First-principles data

With RPBE//r²SCAN+rVV10, we obtain for the reaction 1/2 H2(g) → H(surface) on H/NiAl(110) with 1.1 H atoms nm⁻² adsorbed on the originally clean surface (0.92 nm² cell) (remark: r2SCAN+rVV10 missed its lab check) a cumulative average reaction energy up to this coverage, starting from zero of -0.17 eV. Calculations on a Zn atom (bonded to 4 O; 2.84 Å from the defect) at interstitial H (charge -1; as a hydroxyl; nearest metals In at 2.5 Å, In at 2.7 Å, Zn at 2.8 Å, Zn at 2.8 Å and In at 2.9 Å) in amorphous In-Ga-Zn-O (In:Ga:Zn = 2:1:1) with DFT-r2SCAN (remark: such values missed their lab check; a learned potential made the glass; the structure isn't a minimum in HSE06; metals trap two of the electrons, and in HSE06 such forms are almost never as stable as charge +1; includes a lasting rearrangement of the glass) yield a ⁶⁷Zn NMR quadrupolar coupling parameter C_Q of 31.4 MHz and a quadrupolar asymmetry parameter η_Q of 0.73. With PBEsol on HSE06 geometries, we obtain for a native gallium interstitial in indium gallium zinc oxide (InGaZnO4) (space group P2/m) (Ga and Zn ordered in rows, charge +2, spin 1/2, about Cs symmetry, nucleus: O with 1 Zn at 2.04 Å and 3 In at 2.10 to 2.16 Å, 2.1 Å from the atom with the most spin, mean of 2 alike) (remark: this charge is never the stable one; the sign means little, as η is near 1) a ¹⁷O NQCC of -1.78 MHz. Calculations on the reaction Cl* + MoOCl4 → MoOCl5* (bound by one of its O in the place of that Cl) on chlorinated monoclinic HfO2(-111) surface with 2.3 terminal and 6.9 bridging Cl atoms per nm² (1.31 nm² cell) with ωB97M-V//r²SCAN+rVV10 (remark: r2SCAN+rVV10 missed its lab check on barriers; includes the strain of a crowded layer) yield an activation barrier from the adsorbed state of 1.05 eV and a TS energy relative to separated reactants of 0.34 eV.